Simulation summary

r2SCAN run on HfTaN2 (space group Pbcm), interstitial Br (remark: with the framework broken) finished: binding energy of a single interstitial Br atom = -10.32 eV